formula  space group  case  method  remark  result
monoclinic (P21/c) ZrO2 with Lu on 6.25% of the cation sites and compensating vacancies on 1.56% of the O sites  -  clamped to the polar phase's (001) plane at +2% biaxial strain, in its own lowest orientation, one quasi-random Zr30Lu2O63 cell  DFT (r2SCAN)  not checked against measurements  shortest edge of the pseudocubic cell 5.180 Å; middle edge of the pseudocubic cell 5.184 Å; longest edge of the pseudocubic cell 5.395 Å
gas-phase reaction Hf(CH3O)(MeCp)2(CH3) + SiH(NH2)3 → HfH(CH3O)(MeCp)2 + Si(CH3)(NH2)3  -  second reactant: a molecular model of a hydride on nitride; surface modeled: silicon nitride  ωB97X-D3(BJ)  -  reaction entropy at 298 K and 1 bar 7.2 J/(mol K); zero-point contribution to the reaction enthalpy -1.4 kJ/mol
unsupported 6-cation-layer (100) slab cleaved from ferroelectric o-HfO2 (Pca21)  -  polar direction c, strained -3% along both in-plane directions, no surface passivation  r2SCAN+rVV10  this method missed its lab check  change from the bulk in the spacing between cation layers 1 and 2 (counted from the surface, mean of both faces) 1.8 %; change from the bulk in the spacing between cation layers 2 and 3 (counted from the surface, mean of both faces) 0.8 %; change from the bulk in the spacing between cation layers 3 and 4 (counted from the surface, mean of both faces) 0.5 %
interstitial H in amorphous In-Ga-Zn oxide (In:Ga:Zn = 5:1:3)  -  charge -1, as a hydroxyl whose O is bonded to Ga at 1.95 Å, Zn at 1.96 Å, In at 2.43 Å, with the next O 1.38 Å from H  DFT (r2SCAN)  a learned potential made the glass; this method's wavenumbers just missed their lab check  harmonic O-H stretch wavenumber 1649 cm-1; O-H bond length 1.082 Å; Bader charge of H 0.62 e
Rh(100) with one Rh atom 1.8 Å below the surface replaced by Mg  -  -  rev-vdW-DF2  this method missed its lab check on pure metals  substitution energy (Mg taken from solid Mg, Rh returned to solid Rh) -0.78 eV; segregation energy (from the like site 3.7 Å deep, negative if this site is favored) -0.15 eV
the gas-phase reaction HfMe4 + NH3 → HfMe3(NH2) + CH4  -  -  transition-state theory on PBE0-D3(BJ)  not checked against measurements; the barrier from the reactants' complex may be much higher  log10 of the rate per molecule in s⁻¹ under 100 Pa of the co-reactant (200 °C) -0.3; log10 of the rate per molecule in s⁻¹ under 100 Pa of the co-reactant (300 °C) 0.4; log10 of the rate per molecule in s⁻¹ under 100 Pa of the co-reactant (400 °C) 0.8
low-density a-InGaZnO4 (ρ = 4.75 g/cm³)  -  O atom (bonded to 2 In and 2 Zn; 2.76 Å from the defect) at an O vacancy holding two H (charge 0; as two H on metals; the missing O was bonded to 1 In and 3 Zn; nearest metals Zn at 1.9 Å, In at 2.0 Å, Zn at 2.1 Å, Zn at 2.9 Å and Zn at 3.1 Å)  LAK on r2SCAN geometries  such values missed their lab check; a learned potential made the glass  quadrupole coupling C_Q of ¹⁷O 2.23 MHz
tetragonal (P42/nmc) HfO2 with uncompensated vacancies on 1.56% of the O sites  -  clamped to the polar phase's (111) plane at +2% biaxial strain, in its own lowest orientation, Hf32O63 cell  r2SCAN+rVV10  the tetragonal cell is distorted, and is tetragonal only on average  mean Born effective charge of Hf 5.15 e; mean Born effective charge of O -2.62 e
amorphous Ga-Zn-O with Ga:Zn = 1:1  -  O vacancy holding one H (charge 0; as H on metal; the missing O was bonded to 1 Ga and 2 Zn; nearest metals Zn at 1.5 Å, Zn at 2.1 Å, Ga at 2.7 Å, Ga at 3.0 Å and Ga at 3.4 Å)  hybrid DFT (HSE06)  not checked against measurements; a learned potential made the glass  energy relative to the mean of the two neighbouring charge states (positive if this form is never stable) 0.51 eV
α-alumina  No. 167  H-C pair (H_{i}–C_{O}), charge 0, C1 symmetry, local vibrational mode: the highest of 2, mainly a stretch of C-H  DFT (r2SCAN)  -  anharmonic fundamental wavenumber (along this mode alone) 3038 cm-1; anharmonic first-overtone wavenumber 5963 cm-1; anharmonic fundamental wavenumber (with D in place of H) 2248 cm-1; anharmonic H/D wavenumber ratio 1.352; anharmonic change of the wavenumber (from the harmonic one) -3.6 %
amorphous Ga2O3  -  O atom (neighbours Ga at 1.84 Å (which has 4 O), Ga at 1.92 Å (5 O), Ga at 1.93 Å (3 O); 2.7 Å from the defect) at an O vacancy (charge +1; the missing O was bonded to 3 Ga; nearest metals Ga at 1.9 Å, Ga at 2.3 Å, Ga at 2.5 Å, Ga at 2.7 Å and Ga at 2.9 Å)  LAK on r2SCAN geometries  not checked against measurements; a learned potential made the glass; the structure isn't a minimum in HSE06; this form is never the stable one in HSE06  isotropic ¹⁷O hyperfine coupling -125 MHz; principal ¹⁷O hyperfine value (smallest in size) -115 MHz; principal ¹⁷O hyperfine value (middle in size) -115 MHz; principal ¹⁷O hyperfine value (largest in size) -145 MHz
hydroxylated monoclinic ZrO2(-111) facet bearing 4.5 bridging OH groups per square nanometer  -  MoO2Cl2 adsorbed, 1.33 nm² periodic slab model  r2SCAN+rVV10  includes a rearrangement of the surface  shortest distance from the molecule's Mo to the surface's O 2.00 Å; shortest distance from the molecule's O to the surface's Zr 2.25 Å; shortest distance from the molecule's Cl to the surface's Zr 2.89 Å; elongation of the molecule's most stretched Mo-Cl bond on adsorption 14 %; net Bader charge of the adsorbed molecule -0.31 e
amorphous SiO2 film surface with an areal OH density of 4.1/nm²  -  bis(tert-butylimido)bis(dimethylamido)molybdenum adsorbed on a full inhibitor layer of butylphosphonic acid (bound by BuPO3H2 + OH* → PC4H10O3* + H2O; 3.4 per nm²), 1.45 nm² periodic slab model  r2SCAN+rVV10  one patch of a glass that a learned potential made; the slab has a lower form  shortest distance from the molecule's H to an inhibitor's O 2.50 Å; height of the precursor's Mo above the undisturbed layer's top heavy atom 0.6 Å; net Bader charge of the adsorbed molecule 0.02 e
amorphous In-Ga-Zn oxide (In:Ga:Zn = 1:3:2)  -  Zn atom (bonded to 4 O; 3.96 Å from the defect) at an O vacancy holding one H (charge +1; as H on metal; the missing O was bonded to 3 Ga and 1 Zn; nearest metals Ga at 1.8 Å, Ga at 2.2 Å, Ga at 2.3 Å, Zn at 2.3 Å and Ga at 2.9 Å)  LAK on r2SCAN geometries  such values missed their lab check; a learned potential made the glass  quadrupole coupling C_Q of ⁶⁷Zn 23.4 MHz
Cu adatom on free-standing monolayer 2H-MoS2  -  -  r2SCAN+rVV10  not checked against measurements  binding energy of the free neutral atom to the sheet (positive if bound) 1.79 eV
GaN (gallium nitride)  -  Rh-for-Ga substitution (RhGa), total magnetic moment 0 μB for q = +2 and 1 μB for q = +1  DFT (r2SCAN)  such values missed their lab check  relaxation energy (charge +2, from the geometry of charge +1) 0.50 eV; Huang Rhys factor (charge +2, from the geometry of charge +1) 11; effective phonon energy (charge +2, along the +2/+1 configuration coordinate) 37 meV; relaxation energy (charge +1, from the geometry of charge +2) 0.55 eV; Huang Rhys factor (charge +1, from the geometry of charge +2) 12; effective phonon energy (charge +1, along the +2/+1 configuration coordinate) 39 meV